corundum-type V2O3 in R-3c, at 3 GPa
functional: r²SCAN
a-axis lattice constant: 4.959 Å
c: 13.99 Å
theoretical density: 5.012 g cm⁻³
mean distance to the closest neighbouring atom: 1.964 Å
shortest O–neighbor distance in the first coordination shell: 1.964 Å
longest O–neighbour distance in the first coordination sphere: 2.061 Å
experimental value: V2O3 (corundum type, R-3c) at ambient pressure: density = 4.95 g/cm³; V2O3 (corundum, R-3c) at ambient pressure: a = 4.952, c = 14.005 Å (298 K)

Ti$_4$CuAl in P4/mmm, +0.75% biaxial strain in the (110) plane
functional: r²SCAN
a-axis lattice constant: 2.918 Å
c: 11.31 Å
theoretical density: 4.860 g cm⁻³
mean distance to the closest neighbouring atom: 2.760 Å
shortest Al–neighbor distance in the first coordination shell: 2.836 Å
longest Al–neighbour distance in the first coordination sphere: 2.918 Å